low-density amorphous InGaZnO₄ (4.75 g/cm³), O atom (bonded to 1 In and 2 Ga; 2.82 Å from the defect) at an O vacancy holding one H (charge -1; as H on metal; the missing O was bonded to 1 In, 2 Ga and 1 Zn; nearest metals Ga at 1.9 Å, Ga at 2.2 Å, In at 2.3 Å, Ga at 2.9 Å and Zn at 3.0 Å) by HSE06 on r2SCAN geometries (remark: such values missed their lab check; a learned potential made the glass; metals trap two of the electrons, and in HSE06 such forms are almost never as stable as charge +1) → nuclear quadrupole coupling constant C_Q of ¹⁷O 5.78 MHz